Calculated properties

According to transition-state theory on optB88-vdW//r²SCAN+rVV10, WCl5 adsorbed on bare Cu(111) (0.88 nm² cell) (remark: not checked against measurements) has a Arrhenius activation energy of molecular desorption (250 °C) of 1.83 eV, a log10 of the rate constant of molecular desorption in s⁻¹ (150 °C) of -4.2, a log10 of the rate constant of molecular desorption in s⁻¹ (250 °C) of 0.0, a log10 of the rate constant of molecular desorption in s⁻¹ (350 °C) of 2.8 and a log10 of the rate constant of molecular desorption in s⁻¹ (450 °C) of 4.8.
According to r²SCAN + T-matrix and Boltzmann transport, carbon substituting for nitrogen in β-Si3N4 [P63/m] (N Wyckoff position 2c (on the triad axis), defect charge: 0, unpaired electrons: 1, 1E20 defects/cc, mean over directions) (remark: this method missed its lab check; leaves out scattering by the defect's spin or reorientation; this method makes the pure crystal's conductivity far too high) has an added thermal resistivity at 300 K of 0.68 m K/kW.
According to HISS, nickel at an interstitial site next to a substitutional sulfur impurity in diamond cubic Si [Fd-3m] (total magnetization (μB): 0 for q = 0, 1 for q = -1, metastable minimum for q = 0) (remark: it has rearranged away from the named sites; this method missed its lab check) has a transition level above valence band (0/-1) of 0.89 eV and a transition level below conduction band (0/-1) of 0.54 eV.
At the r²SCAN+rVV10 level, (0001)-oriented wurtzite-type AlN between Co(0001) electrodes at zero bias (8 cation planes thick, hcp Co strained to fit the film, abrupt single-domain model, planes counted from the interface that the polarization points away from) (remark: not checked against measurements; an electrode reconstructed) shows a density of states at the Fermi level in cation plane 7 of 0.0038 per eV per cation and a density of states at the Fermi level in cation plane 8 of 0.017 per eV per cation.
At the RPBE level, Al_Ir-V_Ir pair in IrAl [Pm-3m] (remark: not checked against measurements; pairs of vacancies form at almost no cost in this crystal) shows a binding energy (positive if they attract) (Ir vacancy and Al on Ir's site) of 0.13 eV.
According to scalar-relativistic PBE0, a free pair of neutral ruthenium atoms (different orbitals for different spins, lowest state found) (remark: unlike r2SCAN's) has a net number of unpaired spins (0.7 Å apart) of 4.
According to a mean-field microkinetic model on rev-vdW-DF2 (worse than guessing on published processes), thermal atomic layer deposition of Mo on Mo(110) from Mo(C6H6)2 and CH3CH(CH3)OH, with Mo(C6H6)2 dosed first (doses: 10 Pa for 2 s then 100 Pa for 10 s, with 5 s purges) (remark: this model missed its lab check; the model has no sink for the precursor's carbon, so any that stays limits growth; no growth of Mo, with solid MoC favoured; that may be false, as this functional puts deposition too far uphill; the lack of growth may be false, as a ligand can't leave in the model) has a net Mo growth per cycle (100 °C) of 0.00 atoms/nm².
According to PBEsol on HSE06 geometries, an oxygen interstitial next to an oxygen interstitial in baddeleyite-type HfO2 (charge -1, spin 1/2, about C1 symmetry, nucleus: Hf with 8 O at 2.05 to 2.33 Å, 2.16 Å from the atom with the most spin) (remark: this charge is never the stable one; the isotropic part lacks core polarization) has an isotropic ¹⁷⁷Hf hyperfine coupling a of -16.1 MHz and an axial ¹⁷⁷Hf hyperfine coupling b (A∥ = a + 2b) of -0.47 MHz.
According to CCSD(T)//ωB97X-D3(BJ), the gas-phase ion-pair formation e⁻ + SbH2(NCO) → SbH(NCO)⁺ + H⁻ + e⁻ (remark: not checked against measurements) has a thermochemical threshold energy at 0 K of 10.22 eV.
According to HSE06, a Si dangling bond (backed by three Si, a centre of the Pb family) near the interface of SiO2 on Si0.75Ge0.25(110) strained to Si (0.8 Å into the Si0.75Ge0.25 from interface 2) (remark: one site in one model; this method failed its lab check on Si and SiC) has a transition level above valence band of Si0.75Ge0.25 (0/-1) of 0.85 eV, a transition level below conduction band of Si0.75Ge0.25 (0/-1) of 0.04 eV, a transition level above valence band of amorphous SiO2 (0/-1) of 4.72 eV and a transition level below conduction band of amorphous SiO2 (0/-1) of 2.75 eV.
At the PBEsol level, B-steps, running along a close-packed direction with triangular microfacets, on the (111) surface of Rh [Fm-3m] (vicinal (331), 5.4 Å terraces, step height 1 ML, no reconstruction, Rh site with CN = 11 for r_cut = 3.20 Å) shows an outward displacement from the bulk site (normal to the vicinal surface) of 0.04 Å, a mean change in its bond lengths from the bulk of -0.3 % and a centre of its occupied d states (relative to the Fermi level) of -2.95 eV.
At the r²SCAN + one-dimensional multiphonon theory with HSE06 coupling level, Au on Ge's site in diamond-cubic Ge [Fd-3m] (net spin 0 μB at charge -1 and 1 μB at charge -2) (remark: the spin is unsure; one charge would lose its carrier to a band; from an extrapolated curve; other routes probably dominate; such values missed their lab check badly, and real capture can be far faster) shows a direct multiphonon capture cross-section at 300 K (hole capture at charge -2) of 2.9e-22 cm².
At the CCSD(T)//ωB97X-D3(BJ) level, the gas-phase dissociation 1,3,5-C6H3F3 → C6H2F3 (SMILES Fc1[c]c(F)cc(F)c1) + H (parent molecule: 1,3,5-trifluorobenzene) (remark: not checked against measurements) shows a bond dissociation energy at 0 K of 5.07 eV.
According to HSE06 + transition-state theory with a kT/h prefactor, an undercoordinated Si atom with three O neighbours near the interface in model 3 of SiO2 on Si(001) (3.6 Å into the amorphous SiO2 from interface 2, total charge 0, reaction: Si• + HCl → Si-Cl + H) (remark: one path at one site in one model; the released atom ends up bonded, not free; not checked against measurements) has a log10 of the zero-point-corrected forward rate per second (at 125 °C) of 6.9 and a log10 of the zero-point-corrected forward rate per second (at 400 °C) of 9.6.
At the HSE06 on r²SCAN geometries level, a Zn atom (neighbours O at 1.90, 1.92 and 1.94 Å; nearest metal In at 2.64 Å; 3.81 Å from the defect) at an O vacancy (charge +1; the missing O was bonded to 3 In and 1 Zn; nearest metals In at 2.3 Å, In at 2.4 Å, Zn at 2.5 Å, In at 2.8 Å and Ga at 3.0 Å) in amorphous mixed oxide of indium, gallium and zinc in the atomic proportions 2:1:3 (remark: a learned potential made the glass; this form is never the stable one in HSE06) shows a net s spin on the atom (in its PAW sphere) of 0.008 electrons, a net p spin on the atom (in its PAW sphere) of 0.036 electrons and a net d spin on the atom (in its PAW sphere) of 0.030 electrons.
According to r²SCAN-D4//PBE0-D3(BJ), the gas-phase reaction AlMe → Al + Me (remark: not checked against measurements) has a bond dissociation enthalpy at 298 K of 278.1 kJ/mol.
At the r2SCAN level, an In atom (bonded to 6 O at 2.05 to 2.38 Å) in amorphous indium zinc oxide with an atomic In:Zn ratio of 5:1 (sample 1, generated by quenching, no defect introduced) (remark: such values missed their lab check, which had only other elements; a learned potential made the glass) shows a quadrupole coupling C_Q of ¹¹⁵In of -278 MHz and a field-gradient asymmetry η of 0.85.
At the HSE06 level, hydrogen at an interstitial site next to the nitrogen vacancy in sinoite (Si2N2O) (charge -1, spin 1/2, about C1 symmetry, nucleus: O with 2 Si at 1.62 to 1.66 Å, 1.66 Å from the atom with the most spin) (remark: this charge is never the stable one) shows an isotropic ¹⁷O hyperfine coupling a of -9.70 MHz, an axial ¹⁷O hyperfine coupling b (A∥ = a + 2b) of -2.95 MHz, a quadrupole coupling eQVzz/h of ¹⁷O of -4.41 MHz, a field-gradient asymmetry η of 0.18, a net spin on the atom (in its Voronoi cell) of 0.019 electrons and a net s spin on the atom (in its PAW sphere) of 0.001 electrons.
At the ωB97M-V//ωB97X-D3(BJ) level, gaseous VS (name: vanadium monosulfide) (remark: spin-contaminated) shows a change in the cation's energy on relaxing from the neutral's geometry of -0.02 eV.
At the r²SCAN + Boltzmann transport with a constant mean free path level, CaBe2Ge2-type SrPt2As2 (at the r2SCAN equilibrium geometry) (remark: this method missed its lab check; so anisotropic that a polycrystal's value can lie far from the mean) shows an apparent carrier density from the size of the mean Hall coefficient at 295 K of 2.76 ×10²² cm⁻³ and a Hall mobility at 295 K per nm of mean free path of 1.42 cm²/(V s).
According to r²SCAN+rVV10, one Sb atom on free-standing monolayer 1T-PtS2 with one S vacancy in the upper face (remark: not checked against measurements; may not be converged) has a barrier to pass through the sheet from where it lands (from above) of 3.13 eV and a barrier to pass through the sheet from where it lands (from below) of 1.34 eV.
At the HSE06 + Boltzmann transport with a constant mean free path level, La5Ru2 [C2/c] (crystal structure from r²SCAN, cell edges b, c, a in order of increasing length) (remark: the same calculation in r2SCAN missed its lab check) shows an apparent carrier density from the size of the mean Hall coefficient at 295 K of 3.21 ×10²² cm⁻³ and a Hall mobility at 295 K per nm of mean free path of 0.640 cm²/(V s).
At the scalar-relativistic PBE0 level, an isolated neutral Br–Pt atom pair (lowest state found, impact parameter b = 0, vs. Ecm) (remark: not checked against measurements) shows a distance of closest approach (at 300 eV) of 0.935 Å, a distance of closest approach (at 1000 eV) of 0.693 Å and a distance of closest approach (at 3000 eV) of 0.510 Å.
At the scalar-relativistic ωB97M-V level, an isolated pair of neutral O and Ti atoms (lowest electronic state found, head-on collision, by centre-of-mass energy) (remark: not checked against measurements) shows a distance of closest approach (at 1 eV) of 1.203 Å, a distance of closest approach (at 3 eV) of 1.166 Å, a distance of closest approach (at 10 eV) of 1.072 Å, a distance of closest approach (at 30 eV) of 0.924 Å, a distance of closest approach (at 100 eV) of 0.732 Å and a distance of closest approach (at 300 eV) of 0.557 Å.
According to DD-PBE0, self-trapped holes (a peroxide at charge +2) in amorphous In-Ga-Zn oxide (In:Ga:Zn = 10:1:1) (Fermi level at the conduction band minimum, against the perfect film) (remark: a learned potential made the glass; not checked against measurements, and a related check on crystals missed) has a standard deviation over sites at the top of the valence band of the formation energy (charge +2) of 0.26 eV.
According to r²SCAN-D4//ωB97X-D3(BJ), the gas-phase dissociative electron attachment e⁻ + GeHEt → GeH⁻ + C2H5 (remark: not checked against measurements) has a thermochemical threshold energy at 0 K of 0.98 eV.
According to harmonic transition-state theory on r²SCAN+rVV10//rev-vdW-DF2, the surface reaction Co(CH2CHCH2)(CO)_ads → Co(CH2CHCH2)_ads + CO_ads on CoSi2(111), Si termination (remark: the same calculation in rev-vdW-DF2 missed its lab check on barriers) has a log10 of the forward rate constant in s⁻¹ (200 °C) of 9.0, a log10 of the forward rate constant in s⁻¹ (300 °C) of 9.7, a log10 of the forward rate constant in s⁻¹ (400 °C) of 10.2 and a log10 of the backward rate constant in s⁻¹ (300 °C, per site at unit coverages) of 4.8.
According to r²SCAN + defect scattering theory, indium substituting for copper in CuAl2 [I4/mcm] (remark: not checked against measurements) has a residual resistivity in the dilute limit (averaged over directions) of 1.31 μΩ cm per at.%, a residual resistivity in the dilute limit (along a) of 1.35 μΩ cm per at.% and a residual resistivity in the dilute limit (along c) of 1.22 μΩ cm per at.%.
At the optB88-vdW//r²SCAN+rVV10 level, the reaction [CHO2]* + HfCp(NMe2)3 → NMe2* + [CHO2]Hf(C5H5)(NMe2)2* (HfCp(NMe2)3 = (cyclopentadienyl)tris(dimethylamido)hafnium) at a full inhibitor layer of HCOOH (bound by HCOOH → CHO2* + ½ H2; 7.6 per nm²), less one molecule per cell, on Ru (0001), bare (1.57 nm² surface unit cell) (remark: not checked against measurements) shows a transition-state energy (relative to the separated reactants) of 1.34 eV, an activation barrier (from the adsorbed state) of 2.54 eV and a reaction energy (from the separated reactants to the adsorbed products) of -0.70 eV.
According to r²SCAN ΔSCF on HSE06 geometries, an O atom (bonded to 2 Hf at 2.01 to 2.04 Å and 1 Zn at 2.08 Å; 4.9 Å from the defect's centre; 1.4 Å into the amorphous HfO2 from the interface) at an O vacancy (charge 0; 4.4 Å into the amorphous HfO2 from the interface) in a stack of amorphous HfO2 on amorphous In3GaZn2O8 (remark: atoms' shifts narrowly missed their lab check; one small model of the interface) has a core-level O 1s binding-energy shift (relative to the same atom without the defect) of 0.04 eV.
At the ωB97M-V//PBE0-D3(BJ) level, the gas-phase reaction TeH(NEt2) → TeH2 + EtN=CHMe (remark: not checked against measurements) shows a reaction enthalpy at 298 K of 18.7 kJ/mol, a Gibbs energy of reaction at 298 K and 1 bar of -31 kJ/mol, a Gibbs energy of reaction at 500 K and 1 bar of -65 kJ/mol and a Gibbs energy of reaction at 700 K and 1 bar of -99 kJ/mol.
At the ωB97M-V//r²SCAN+rVV10 level, the reaction O-GaEt2* + H2O → O-GaEt(OH)* + C2H6 (co-reactant's ligand exchange; following O-H* + GaEt3 → O-GaEt2* + C2H6; the grafted Ga is bonded to two O of the surface) on a-InGaZnO4 surface, OH coverage 6.9 nm⁻² (surface cell area 1.16 nm²) (remark: r2SCAN+rVV10 missed its lab check on barriers; a lower path may exist; one patch of a glass that a learned potential made; other bonds change too) shows an activation barrier (from the adsorbed state) of 1.46 eV.